Calculated properties

With a mean-field microkinetic model on r2SCAN+rVV10//rev-vdW-DF2 (worse than guessing on published processes), we obtain for thermal ALD of MoSi2 on Si-terminated tetragonal MoSi2(112) from Mo(N(CH3)2)4, then SiHCl3, then H2 (doses: 10 Pa for 2 s then 100 Pa for 10 s then 100 Pa for 10 s, with 5 s purges) (remark: this model missed its lab check; growth from the precursor alone may be false; the model has no sink for the precursor's carbon, so any that stays limits growth; unlimited, CVD-like growth from an endless supply of gas, off the film's composition) a net GPC (Mo, 400 °C) of 1100 atoms/nm² and a net GPC (Si, 400 °C) of 0.036 atoms/nm².

With a mean-field microkinetic model on rev-vdW-DF2 (worse than guessing on published processes), we obtain for thermal ALD of Mo5Si3 on Si-terminated Mo5Si3(110) using MoO2Br2 and then SiH3Cl (doses: 10 Pa for 2 s then 100 Pa for 10 s, with 5 s purges) (remark: this model missed its lab check; some by-products' volatility is assumed; saturation is unsure, as dense layers rebuild the surface; no growth of Mo5Si3, with solid SiO2 favoured; that may be false, as this functional puts deposition too far uphill) a net GPC (Mo, 100 °C) of 0.00 atoms/nm², a net GPC (Si, 100 °C) of 0.00 atoms/nm², a net GPC (Mo, 200 °C) of 0.00 atoms/nm², a net GPC (Si, 200 °C) of 0.00 atoms/nm², a net GPC (Mo, 300 °C) of 0.00 atoms/nm² and a net GPC (Si, 300 °C) of 0.00 atoms/nm².

With a mean-field microkinetic model on r2SCAN+rVV10//rev-vdW-DF2 (worse than guessing on published processes), we obtain for thermal atomic layer deposition of molybdenum on Mo(321) from Mo(ethylbenzene)2 with H2O as the co-reactant (doses: 10 Pa for 2 s then 100 Pa for 10 s, with 5 s purges, PhEt: ethylbenzene) (remark: this model missed its lab check; every site acts as a step edge in the model; the precursor already loosens a ligand as it lands; the model has no sink for the precursor's carbon, so any that stays limits growth; saturation is unsure, as dense layers rebuild the surface; no growth of Mo, with solid MoO2 favoured; that may be false, as this functional puts deposition too far uphill; the lack of growth may be false, as a ligand can't leave in the model) a net GPC (Mo, 100 °C) of 0.00 atoms/nm².